cubic lithium gallium arsenide (LiGa6As9) (F-43m)
functional: r2SCAN
shear modulus: 27 GPa
Young's modulus: 71 GPa

hexagonal silver chromium sulfide (AgCrS2) (P63mc)
functional: r2SCAN
formation energy: -0.72 eV per atom

monoclinic chromium hafnium telluride (CrHfTe4) (P2/m)
functional: r2SCAN+rVV10
theoretical band gap: 0.00 eV

Gd5Ru2O12 (C2/m)
functional: r2SCAN
volume: 13.6 Å³ per atom